When the (11-20) surface of CuPt-ordered In2PAs in R3m (8.5 Å film) is calculated with PBE0@PBE, the calculated band gap is 2.31 eV.
When BaSnGe₂ in Cmcm is calculated with LDA, the calculated band gap is 0.00 eV.
When the (010) surface of HfZrO₄ in P2₁/m (7.2 Å film) is calculated with HSE06@PBE, the calculated band gap is 5.52 eV.
We ran GGA-PBE on the (112̄0) surface of AlBN₂ in P3m1 (7.1 Å film) and found that its calculated band gap is 2.40 eV.